Simulation summary

1. a-Zr19.2Hf15.4La3.8O34.4N27.1: r²SCAN+rVV10 (remark: a learned potential made the glass) density 7.394 g/cm^3, elastic modulus (E) 142 GPa, average number of nearest neighbors per cation 6.01, average nearest-neighbor bond length 2.193 Å, E_form -2.77 eV/atom